Calculated properties

1. Cl⁺ fragment ion production via e⁻ + Y(SiH3)Cl2 → Y(SiH3)Cl + Cl⁺ + 2e⁻ in the gas phase: CCSD(T)//ωB97X-D3(BJ) (remark: not checked against measurements) thermochemical threshold Eth(0 K) 18.31 eV